## Sc4O5 (I4/m, no. 87)
DFT (r2SCAN) results
electrical resistivity of a square nanowire 8 nm wide at room temperature (r2SCAN, with any SOC correction): 30.2 micro-ohm cm
Drude relaxation time at room temperature (r2SCAN, with any spin-orbit correction): 9.1 fs
phonon-limited resistivity at 77 K from the Ziman formula (r2SCAN, including any spin-orbit correction): 1.44 micro-ohm cm
Drude plasma frequency from r2SCAN, SOC-corrected where applicable: 4.23 eV
phonon-limited TCR at room temperature (r2SCAN, including any SOC correction): 0.460 % per K
maximum-to-minimum directional resistivity ratio from r2SCAN with any spin-orbit coupling correction: 1.77

## NiZnAl4 (I4/mcm), spin-orbit: if heavy
DFT (r2SCAN) results
electrical resistivity of a square nanowire 8 nm wide at room temperature (r2SCAN, with any SOC correction): 26.7 micro-ohm cm

## Ni6GeSi (P4/mmm, no. 123)
DFT (r2SCAN) results
electrical resistivity of a square nanowire 8 nm wide at room temperature (r2SCAN, with any SOC correction): 64.8 micro-ohm cm
Drude relaxation time at room temperature (r2SCAN, with any spin-orbit correction): 35.0 fs
phonon-limited resistivity at 77 K from the Ziman formula (r2SCAN, including any spin-orbit correction): 5.21 micro-ohm cm
Drude plasma frequency from r2SCAN, SOC-corrected where applicable: 1.93 eV
phonon-limited TCR at room temperature (r2SCAN, including any SOC correction): 0.372 % per K
electrical resistivity anisotropy ratio (max/min): 1.01

## Y2InGa2 (P4/mbm, no. 127), spin-orbit: if heavy
DFT (r2SCAN) results
electrical resistivity of a square nanowire 8 nm wide at room temperature (r2SCAN, with any SOC correction): 62.1 micro-ohm cm